Crystal	Symmetry	System	Method	Remark	Result
hydroxylated monoclinic HfO2(-111) surface (2.3 terminal OH/nm², 2.3 bridging OH/nm²)	-	Cl atom (bonded to Hf of the surface) of intact adsorbed SOCl2, 0.76 nm⁻² coverage	HSE06 ΔSCF on r²SCAN+rVV10 geometries	not checked against measurements; partly dissociated, with a bond stretched by over 18%; at best metastable, as a reacted form is lower	ΔBE(Cl 2p3/2) vs. Cl bonded to S in SOCl2(g) -3.31 eV
HZO (HfZrO4)	P-1	substitutional arsenic on the oxygen site (As_O), ordered alloy, Wyckoff 2i, site environment 1 Hf + 2 Zr + 1 O, d_avg = 2.20 Å	r²SCAN with HSE06 band edges	a charge may not be stable; the host's gap may be too narrow; this method missed its lab check	(3+/2+) CTL above the VBM 2.69 eV; (3+/2+) CTL below the CBM 2.69 eV; (2+/+) CTL above the VBM 2.73 eV; (2+/+) CTL below the CBM 2.65 eV
4H-silicon carbide	-	substitutional platinum on the silicon site (Pt_Si), 4H polytype, charge -1, spin 3/2, on the hexagonal site of Si, about C3v symmetry, nucleus: C with 3 Si at 1.84 Å and 1 Pt at 2.09 Å, 2.09 Å from the atom with the most spin	PBEsol on HSE06 geometries	-	carbon-13 contact hyperfine coupling 9.91 MHz; axial component b of the carbon-13 hyperfine tensor (A∥ = a + 2b) 5.55 MHz; atomic spin population (Voronoi partitioning) 0.245 electrons
GeS2 in non-crystalline form	-	reaction S-S + H2O → S-OH + H-S of one molecule with one S-S bond, at one 2.05 Å bond picked for a low product, with the attacked S bonded to 2 S, and the leaving S to 1 S and 1 Ge at an angle of 98° to the bond	r²SCAN on r²SCAN+rVV10 geometries	the same calculation in r2SCAN+rVV10 missed its lab check on reaction energies; a learned potential made the glass	reaction energy ΔE referenced to the isolated molecule and the bare glass, negative if favorable 0.74 eV
hydrolysis of the Si–O bond in SiF3-OSn(OH)3 (tin silicate cluster model) by water in aqueous solution	-	associative route in pure H₂O, 3 explicit waters in addition to the reactants	PBE0-D3(BJ)/SMD//B3LYP-D4	this method missed its lab check; the metal has fewer neighbors than in many solids, so may react far more easily than its film; the metal may hold too few waters; forms with a further bridge, which can be much lower, were left out	effective activation Gibbs energy at 25 °C (maximum rise above the lowest preceding minimum, reactants included) 38.2 kJ mol⁻¹; per-bond log10 TST rate (rate in s⁻¹) in water alone at T = 25 °C 6.1
Si(110), with one H on each top Si atom	-	etch step (*Si)(*SiH)2SiH + H2O(g) + H2O(g) → (*SiH)2SiH(OH) + *SiH + H2O(g) (H2O breaking the Si-Si back bond, with a second H2O as the proton's relay), 1.25 nm² cell	rev-vdW-DF2//r²SCAN+rVV10	not checked against measurements	energy change on co-adsorbing the two unreacted molecules (negative means bound) -0.50 eV; reaction energy ΔE_r (free reactants → free products) -0.16 eV; E(separated products) − E(separated reactants) at the best site found -0.23 eV; ΔE (separated reactants → adsorbed products) -0.52 eV; E_des of the gaseous product 0.36 eV
rutile tin dioxide	-	pair made of substitutional nitrogen on the oxygen site and substitutional aluminum on the tin site (N_O–Al_Sn), charge -1, spin 1/2, about C2v symmetry, nucleus: Sn with 6 O at 2.04 to 2.07 Å, 4.78 Å from the atom with the most spin	HSE06	the isotropic part lacks core polarization	isotropic component of the tin-119 hyperfine tensor 31.7 MHz; anisotropic ¹¹⁹Sn hyperfine coupling constant b (A∥ = a + 2b) 0.79 MHz
Sn/Rh(100), single adatom at a close-packed step	-	-	r²SCAN+rVV10	the program warned about an electronic state; the slab's magnetism may be an artefact	energy change for attachment to the step from the lower terrace, relative to the terrace site -0.402 eV